DFT results

Formula & Symmetry & System & Theory & Remark & Result \\
\hline
LaPd & I4$_{1}$/amd, #141 & interstitial H (H$_{\mathrm{i}}$) & PBE & - & binding energy of an extra hydrogen atom to the host lattice 0.55 eV; effective volume of one added hydrogen atom 1.3 Å3; change in total cell magnetisation on addition of one hydrogen atom 0.00 μB \\
Sc$_{3}$NiGa & C2/m, #12 & interstitial H (H$_{\mathrm{i}}$) & r2SCAN & - & binding energy of an extra hydrogen atom to the host lattice 1.03 eV; effective volume of one added hydrogen atom 1.5 Å3; change in total cell magnetisation on addition of one hydrogen atom -0.91 μB \\
ScZrAl$_{6}$ & Fm-3m, #225 & interstitial H (H$_{\mathrm{i}}$) & r2SCAN & - & binding energy of an extra hydrogen atom to the host lattice -0.69 eV; effective volume of one added hydrogen atom 2.5 Å3; change in total cell magnetisation on addition of one hydrogen atom 0.00 μB \\
LaCu$_{4}$Al$_{8}$ & I4/mmm, #139 & interstitial H (H$_{\mathrm{i}}$) & r2SCAN & - & binding energy of an extra hydrogen atom to the host lattice -0.57 eV; effective volume of one added hydrogen atom 2.0 Å3; change in total cell magnetisation on addition of one hydrogen atom 0.00 μB \\
PuCo$_{3}$ & C2/m, #12 & interstitial H (H$_{\mathrm{i}}$) & r2SCAN & - & binding energy of an extra hydrogen atom to the host lattice 0.22 eV; effective volume of one added hydrogen atom 3.8 Å3; change in total cell magnetisation on addition of one hydrogen atom -0.39 μB \\
tetragonal As2 Er1 Ni2 & I4/mmm, #139 & H_i & r2SCAN & 4f moments left out & binding energy of an extra hydrogen atom to the host lattice -0.67 eV; effective volume of one added hydrogen atom 6.3 Å3; change in total cell magnetisation on addition of one hydrogen atom 0.00 μB \\
LuMg2 & P4/nmm & interstitial H & PBE & - & binding energy of an extra hydrogen atom to the host lattice 0.98 eV; effective volume of one added hydrogen atom 1.9 Å3; change in total cell magnetisation on addition of one hydrogen atom 0.00 μB \\
L10 FeNi & P4/mmm & interstitial H & r2SCAN & - & binding energy of an extra hydrogen atom to the host lattice -0.15 eV; effective volume of one added hydrogen atom 2.2 Å3; change in total cell magnetisation on addition of one hydrogen atom -0.22 μB; total moment difference M$_{tot}$(host) − M$_{tot}$(host + one H atom) 0.22 μB \\
LaCuGaGe2 & I4mm & interstitial H & LDA & - & binding energy of an extra hydrogen atom to the host lattice -0.54 eV; effective volume of one added hydrogen atom 4.4 Å3; change in total cell magnetisation on addition of one hydrogen atom 0.00 μB \\
TbScNi2Sb2 & P-4m2 & interstitial H & r2SCAN & 4f moments left out & binding energy of an extra hydrogen atom to the host lattice -0.80 eV; effective volume of one added hydrogen atom 6.5 Å3; change in total cell magnetisation on addition of one hydrogen atom 0.00 μB \\
Hf$_{2}$MoB$_{6}$ & P6/mmm, #191 & interstitial H (H$_{\mathrm{i}}$) & PBEsol & - & binding energy of an extra hydrogen atom to the host lattice -1.72 eV; effective volume of one added hydrogen atom 2.8 Å3; change in total cell magnetisation on addition of one hydrogen atom 0.00 μB \\
ZrTa$_{6}$B$_{14}$ & P6/m, #175 & interstitial H (H$_{\mathrm{i}}$) & r2SCAN & - & binding energy of an extra hydrogen atom to the host lattice -2.43 eV; effective volume of one added hydrogen atom 3.0 Å3; change in total cell magnetisation on addition of one hydrogen atom 0.00 μB \\
UNiGa5 & P4/mmm & interstitial H & r2SCAN & - & binding energy of an extra hydrogen atom to the host lattice -0.41 eV; effective volume of one added hydrogen atom 2.5 Å3; change in total cell magnetisation on addition of one hydrogen atom 0.00 μB \\
Gd$_{3}$Y$_{2}$Pt$_{2}$Pb & Fmm2, #42 & interstitial H (H$_{\mathrm{i}}$) & r2SCAN & - & binding energy of an extra hydrogen atom to the host lattice 1.09 eV; effective volume of one added hydrogen atom 0.8 Å3; change in total cell magnetisation on addition of one hydrogen atom -0.30 μB \\
tetragonal Cu2 Si2 Sm1 & I4/mmm, #139 & H_i & PBEsol & 4f moments left out & binding energy of an extra hydrogen atom to the host lattice -0.57 eV; effective volume of one added hydrogen atom 2.5 Å3; change in total cell magnetisation on addition of one hydrogen atom 0.00 μB \\
NdOsSi$_{3}$ & I4mm, #107 & interstitial H (H$_{\mathrm{i}}$) & r2SCAN & 4f moments left out & binding energy of an extra hydrogen atom to the host lattice -0.36 eV; effective volume of one added hydrogen atom 3.2 Å3; change in total cell magnetisation on addition of one hydrogen atom 0.00 μB \\
Zr6Cu16Al7 & Fm-3m & interstitial H & r2SCAN & - & binding energy of an extra hydrogen atom to the host lattice 0.67 eV; effective volume of one added hydrogen atom -0.3 Å3; change in total cell magnetisation on addition of one hydrogen atom 0.00 μB \\
LaCu$_{5}$ & Cmcm, #63 & interstitial H (H$_{\mathrm{i}}$) & r2SCAN & - & binding energy of an extra hydrogen atom to the host lattice 0.47 eV; effective volume of one added hydrogen atom 2.3 Å3; change in total cell magnetisation on addition of one hydrogen atom 0.00 μB \\
HoNiAl$_{4}$ & Cmcm, #63 & interstitial H (H$_{\mathrm{i}}$) & r2SCAN & 4f moments left out & binding energy of an extra hydrogen atom to the host lattice -0.24 eV; effective volume of one added hydrogen atom 2.1 Å3; change in total cell magnetisation on addition of one hydrogen atom 0.00 μB \\
D03 PrMg$_{3}$ & - & interstitial H (H$_{\mathrm{i}}$) & r2SCAN & 4f moments left out & binding energy of an extra hydrogen atom to the host lattice 0.21 eV; effective volume of one added hydrogen atom 0.6 Å3; change in total cell magnetisation on addition of one hydrogen atom 0.00 μB \\
ZrAl4 & Imma & interstitial H & r2SCAN & - & binding energy of an extra hydrogen atom to the host lattice -0.65 eV; effective volume of one added hydrogen atom 3.4 Å3; change in total cell magnetisation on addition of one hydrogen atom 0.00 μB \\
Lu$_{2}$YPt & Pnma, #62 & interstitial H (H$_{\mathrm{i}}$) & BEEF-vdW & - & binding energy of an extra hydrogen atom to the host lattice 0.73 eV; effective volume of one added hydrogen atom 3.6 Å3; change in total cell magnetisation on addition of one hydrogen atom 0.00 μB \\
YNiAl$_{4}$ & Cmcm, #63 & interstitial H (H$_{\mathrm{i}}$) & r2SCAN & - & binding energy of an extra hydrogen atom to the host lattice -0.23 eV; effective volume of one added hydrogen atom 2.2 Å3; change in total cell magnetisation on addition of one hydrogen atom 0.00 μB \\
LuCuGa$_{3}$ & I4mm, #107 & interstitial H (H$_{\mathrm{i}}$) & r2SCAN & - & binding energy of an extra hydrogen atom to the host lattice -0.70 eV; effective volume of one added hydrogen atom 3.8 Å3; change in total cell magnetisation on addition of one hydrogen atom 0.00 μB \\